Calculated properties

Compound	System	Theory	Remark	d<sub>min</sub>(Ru–Al) [Å]	max. Ru-Al bond distance [Å]	Minimum Ru–Ru bond length [Å]	Longest Ru–Ru bond [Å]	d(Ru–O_ads) [Å]
bare RuAl(110)	surface Ru atom (bonded to 6 Al and 4 Ru, and to O of the adsorbate; 0.1 Å above the adsorbate-free surface's top heavy atom) beside intact adsorbed H2O2, coverage 1.00 per nm²	r²SCAN+rVV10	at best metastable, as a reacted form is lower	2.58	2.64	3.00	3.05	2.22